Computed values

The reaction Ru(tmm)(CO)3 → Ru(tmm)(CO)2* + CO (Ru(tmm)(CO)3 = tricarbonyl(trimethylenemethane)ruthenium) at a full inhibitor layer of butanethiol (bound by BuSH + F* → C4H9S* + HF; 4.2 per nm²) on a-HfO<sub>2</sub> (F coverage: 6.7 nm⁻²) (slab cell with a surface area of 1.19 nm²) was studied in rev-vdW-DF2//r2SCAN+rVV10 (remark: not checked against measurements; a surface atom is drawn up, over an unknown barrier; one patch of a glass that a learned potential made; the slab has a lower form), where its ΔE<sub>rxn</sub> (separated reactants → adsorbed products) equals 2.40 eV and its ΔE<sub>rxn</sub> (separated reactants → separated products) equals 2.42 eV.